In experiments on Fe2C (ε), the saturation moment per atom is 1.15 μB. We ran r2SCAN meta-GGA on Fe2C (space group Pnnm) (remark: the magnetic order is undecided) and found that its site magnetic moment (max.) is 1.94 Bohr magnetons, its magnetic polarization J is 1.58 T, its absolute value of the spin polarization at EF is 67 % and its lowest energy among non-FM spin configurations, referenced to FM is 3 meV per magnetic atom.
We ran PBEsol, fully quasi-harmonic on KBa2BiO (space group P4/mmm) and found that its PBEsol orientation-averaged coefficient of linear thermal expansion α at room temperature in the full quasiharmonic approximation is 33.6 ppm/°C.